Simulation summary

## Co2 Fe3 Ga3(112̄0) surface (R3m, No. 160)
DFT (r2SCAN) results
work function: 4.6 eV

## Sm10Sb3Te3 (P-62m)
r2SCAN+rVV10 results
remark: 4f moments left out
net magnetic moment: 0.0 μB/atom